First-principles data

With DFT (r2SCAN), we obtain for PrNiSb2 (space group P4/nmm, no. 129) a plasma frequency of 3.66 eV, an RMS Fermi velocity of 4.62 ×10⁵ m/s, an interconnect figure of merit ρλ of 18.9 ×10⁻¹⁶ Ω m², a lowest plasma frequency ωp of 2.12 eV, a ħω_p (max) of 4.22 eV and a resistivity scaling figure of merit ρλ for the best axis of 14.7 ×10⁻¹⁶ Ω m².
With DFT (r2SCAN), we obtain for V3SnN (space group Cmcm, no. 63) a plasma frequency of 2.25 eV, an RMS Fermi velocity of 2.40 ×10⁵ m/s, an interconnect figure of merit ρλ of 25.7 ×10⁻¹⁶ Ω m², a lowest plasma frequency ωp of 0.99 eV, a ħω_p (max) of 3.35 eV and a resistivity scaling figure of merit ρλ for the best axis of 12.0 ×10⁻¹⁶ Ω m².
With DFT (r2SCAN), we obtain for Sr2Co2Si2C (space group C2/m, no. 12) a plasma frequency of 2.71 eV, an RMS Fermi velocity of 3.39 ×10⁵ m/s, an interconnect figure of merit ρλ of 24.3 ×10⁻¹⁶ Ω m², a lowest plasma frequency ωp of 1.73 eV, a ħω_p (max) of 3.66 eV and a resistivity scaling figure of merit ρλ for the best axis of 13.8 ×10⁻¹⁶ Ω m².
With r2SCAN+rVV10, we obtain for Ca2CoSi (space group R3m) a plasma frequency of 3.09 eV, an RMS Fermi velocity of 3.36 ×10⁵ m/s, an interconnect figure of merit ρλ of 18.9 ×10⁻¹⁶ Ω m², a lowest plasma frequency ωp of 1.98 eV, a ħω_p (max) of 3.51 eV and a resistivity scaling figure of merit ρλ for the best axis of 15.1 ×10⁻¹⁶ Ω m².